DFT results

1. Fe₃NiPd₂Pt₂ [I4mm, no. 107], 1/1 superlattice: hybrid DFT (HSE06) (remark: doubtful: it includes the strain energy of another functional's geometry) heat of formation -0.42 eV per atom
2. tetragonal YNbO4 [I41/a]: mBEEF (remark: doubtful: it includes the strain energy of another functional's geometry) heat of formation -3.51 eV per atom
3. CdZr3 [I4/mmm]: PET-MAD-S 1.6 (machine-learned potential) heat of formation -0.07 eV per atom
4. CuNbNi [Pma2, no. 28], 2/2 superlattice: DFT (r2SCAN) heat of formation -0.02 eV per atom
5. La₄PSe₂Te [P2/m, no. 10]: MACE-MPA-0 (machine-learned potential) heat of formation -1.83 eV per atom
6. BMn₂Ta [Cmcm, no. 63]: DFT-PBEsol heat of formation -0.52 eV per atom
7. Ag₃Au₃In₂Sb₂ [P2₁/m, no. 11], 2/2 superlattice: DFT (r2SCAN) heat of formation -0.03 eV per atom
8. HfSiC2 [Pmc21]: rSCAN (remark: doubtful: it includes the strain energy of another functional's geometry) heat of formation -0.30 eV per atom
9. AgAuCuS₂ [Pmmn, no. 59], 2/2 superlattice: PET-OMat-S (machine-learned potential) heat of formation -0.06 eV per atom
10. C₂Cu₂N₂SSe [Pc, no. 7], 2/2 superlattice: revTPSS (remark: doubtful: it includes the strain energy of another functional's geometry) heat of formation 0.29 eV per atom
11. ordered ZrTe₀.₅Se₀.₅ [P2₁/c, no. 14], 2/2 superlattice: AM05 (remark: doubtful: it includes the strain energy of another functional's geometry) heat of formation -1.10 eV per atom
12. CdHgPb₂S₃Se [R3m, no. 160], 1/1 superlattice: MS1 (remark: doubtful: it includes the strain energy of another functional's geometry) heat of formation -0.33 eV per atom
13. Ca₂Mg₄S₃Se₃ [P2/m, no. 10], 1/1 superlattice: PET-OMat-S+D3(BJ) (machine-learned potential) heat of formation -1.67 eV per atom
14. InS [Fm3̄m, no. 225]: SG4 heat of formation -0.40 eV per atom [lab value: InS (Pnnm): formation enthalpy = -138.1 kJ/mol (298.15 K)]
15. InRuSn [P4/mbm, no. 127], 1/1 superlattice: MACE-MPA-0 (machine-learned potential) heat of formation -0.10 eV per atom
16. CdNiPtTi [I4̄m2, no. 119]: AM05 (remark: doubtful: it includes the strain energy of another functional's geometry) heat of formation -0.43 eV per atom